PBE+U predicts that orthorhombic EuMoB<sub>2</sub> [Imma] has a volume of 16.6 Å³/atom.

PET-OMat-S (machine-learned potential) predicts that ZnCr2O4 [I41/amd] (remark: doubtful) has a bulk modulus of 172 GPa. In the lab, ZnCr2O4 (spinel, Fd-3m) shows a bulk modulus of 183.1 GPa.